{"formula": "tetragonal Y3Ru2Au", "sg": "P4/mmm", "case": "+3% uniaxial strain along [100]", "xc": "r2SCAN+rVV10", "remark": "doubtful", "strain-induced change in total energy [meV per atom]": 6.572}
{"formula": "tetragonal Ca2ZnWO6", "sg": "I4/m", "xc": "HLE16", "remark": "doubtful", "Δn (n_e − n_o)": 0.021}
{"formula": "tetragonal YNbO4", "sg": "I41/a", "case": "-1.5% uniaxial strain along [001]", "xc": "PBEsol", "strain-induced change in total energy [meV per atom]": 1.662, "uniaxial tensile stress (negative in compression) [GPa]": -2.958}
{"formula": "orthorhombic AgRhGeS4", "sg": "Imma", "case": "on the lattice of AgRhSnS4", "xc": "r2SCAN", "calculated band gap [eV]": 0.84}